{"formula": "amorphous InGaZnO₄", "case": "O atom (neighbours Ga at 1.85 Å (which has 5 O), Zn at 2.02 Å (4 O), In at 2.09 Å (4 O); 3.32 Å from the defect) at an O vacancy holding two H (charge 0; as two H on metals; the missing O was bonded to 2 In and 1 Ga; nearest metals In at 2.0 Å, Ga at 2.0 Å, In at 2.9 Å, Ga at 3.6 Å and Ga at 3.9 Å)", "xc": "LAK on r²SCAN geometries", "remark": "such values missed their lab check; a learned potential made the glass; includes a lasting rearrangement of the glass", "quadrupole coupling C_Q of ¹⁷O [MHz]": 4.89, "field-gradient asymmetry η": 0.57}